WO [Pm-3m] by r²SCAN -> volume 11.6 Å³ per atom
GaLiRb2F6 [Fm-3m, No. 225] by a learned potential, harmonic, on a structure that the potential relaxed and DFT didn't -> lowest optical phonon at Γ (negative if imaginary) by a learned potential 115 cm⁻¹, highest phonon at Γ without the LO shift by a learned potential 530 cm⁻¹, lowest phonon among the waves that double the cell (negative if imaginary) by a learned potential 58 cm⁻¹, most imaginary phonon (negative, or 0 if there is none) by a learned potential 0 cm⁻¹, top of the phonon spectrum by a learned potential 530 cm⁻¹, mean phonon frequency by a learned potential 242 cm⁻¹